Simulation summary

Formula  Case  Functional  Remark  Result
amorphous-phase InGaZnO4  O atom (bonded to 2 In and 2 Zn; 3.16 Å from the defect) at an O vacancy holding one H (charge +1; as H on metal; the missing O was bonded to 1 In, 1 Ga and 1 Zn; nearest metals Zn at 2.0 Å, Ga at 2.0 Å, In at 2.5 Å, Ga at 2.7 Å and Ga at 3.1 Å)  HSE06 on r2SCAN geometries  such values missed their lab check; a learned potential made the glass; the sign means little, as η is near 1  ¹⁷O quadrupolar coupling constant C_Q 1.59 MHz
MeNH2 adsorbed on Si(100)-(2×1), with one Cl on each dimer atom  associative (non-dissociative) adsorption at 0.85 nm⁻²  RPA@PBEsol//r2SCAN+rVV10  not checked against measurements  adsorbate binding energy Eb (more negative = stronger binding) -0.25 eV